First-principles data

formula & system & theory & remark & length of the shortest zinc–oxygen bond [Å] & max. Zn-O bond distance [Å] \\
\hline
hydroxyl-covered wurtzite-type ZnO(0001) bearing 5.6 bridge-bonded OH groups per square nanometer & surface Zn atom (bonded to 4 O; 1.3 Å below the adsorbate-free surface's top heavy atom; one of 2 alike) beside the adsorbed product of the step O-H* + ZnMe2 → O-ZnMe* + CH4, coverage 0.92 per nm² & r2SCAN+rVV10 & the slab has an unscreened polarization field; the product may have lower forms & 1.96 & 2.04 \\